DFT results

Within ωB97X-D3(BJ), gaseous TaCl5(C2H4)⁻ (doublet, anion of: pentachloro(ethylene)tantalum) is found to have a maximum bond angle θ(Cl-Ta-Cl) of 174 deg.